Relaxed structures from a DFT study of the reaction Ni(CH2CHCH2)(Cp)* → Ni(cyclo[CCHCHCHCH])(CH2CHCH2)* + H* on Ni-terminated δ-Ni2Si(100) (axes b < a < c) precovered with 7.6 H per nm²

They can include metastable forms and reference structures, such as a clean host or a free molecule. Learned potentials proposed many of the starting structures, and made any amorphous part.

A slab (H8Ni48Si24), relaxed in rev-vdW-DF2 with the first 32 atoms held:
80
Lattice="10.2355 0 0 -0.551 10.2207 0 0 0 22.5" pbc="T T F"
Ni 0.311 1.679 6
Ni 7.85 4.234 6
Ni 5.154 6.789 6
Ni 2.457 9.344 6
Ni 4.737 0.949 6.646
Ni 2.041 3.504 6.646
Ni 9.58 6.059 6.646
Ni 6.883 8.614 6.646
Si 9.008 0.055 6.872
Si 6.311 2.61 6.872
Si 3.615 5.165 6.872
Si 0.918 7.72 6.872
Si 2.542 1.332 7.232
Si -0.155 3.887 7.232
Si 7.384 6.443 7.232
Si 4.687 8.998 7.232
Ni 8.507 2.226 7.459
Ni 5.81 4.782 7.459
Ni 3.114 7.337 7.459
Ni 0.417 9.892 7.459
Ni 6.777 0.401 8.104
Ni 4.081 2.956 8.104
Ni 1.384 5.511 8.104
Ni 8.923 8.067 8.104
Ni 0.762 2.154 8.508
Ni 8.3 4.709 8.508
Ni 5.604 7.264 8.508
Ni 2.907 9.819 8.508
Ni 9.268 0.329 9.154
Ni 6.571 2.884 9.154
Ni 3.874 5.439 9.154
Ni 1.178 7.994 9.154
Si 2.279 3.75 9.223
Si 5.008 1.215 9.408
Si 9.833 6.337 9.396
Si 7.143 8.9 9.367
Si 3.357 7.6 9.729
Si 8.737 2.482 9.777
Si 6.058 5.034 9.768
Si 0.663 10.129 9.775
Ni 7.63 6.712 9.94
Ni 2.796 1.555 9.966
Ni 0.065 4.154 9.963
Ni 4.94 9.262 9.962
Ni 9.35 8.554 10.55
Ni 7.229 0.886 10.568
Ni 4.546 3.355 10.551
Ni 1.79 6.012 10.565
Ni 0.346 1.707 10.968
Ni 7.892 4.307 11.023
Ni 5.131 6.831 11.037
Ni 2.522 9.299 11.043
Ni 1.998 3.463 11.401
Ni 6.852 8.593 11.607
Ni 4.655 0.966 11.7
Ni 9.64 5.987 11.69
Si 3.632 5.165 11.83
Si 0.898 7.689 12.111
Si 6.258 2.574 12.206
Ni 5.795 4.755 12.243
Si 7.343 6.431 12.238
Si 2.455 1.342 12.314
Ni 8.505 2.211 12.264
Si 4.655 8.92 12.264
Ni 0.381 9.88 12.258
Si 8.374 10.198 12.257
Si -0.089 3.834 12.359
Ni 3.065 7.278 12.479
Ni 6.703 0.385 12.925
Ni 8.915 7.995 12.901
Ni 3.841 3.116 12.96
Ni 1.683 5.249 13.037
H 5.136 0.251 13.267
H 8.948 6.427 13.252
H 1.566 0.417 13.49
H 9.264 2.879 13.488
H 2.883 4.251 13.717
H 3.001 2.046 13.784
H 2.351 6.566 13.802
H 0.55 4.444 13.854
